Simulation summary

Within r²SCAN, a (010)-oriented surface of W3Mo (space group #71) (t_film = 4.5 Å) is found to have a computed band-gap energy of 0.00 eV.
Within PBE, a (100)-oriented surface of AlB2N3 (space group #119) (t_film = 8.1 Å) is found to have a computed band-gap energy of 1.48 eV.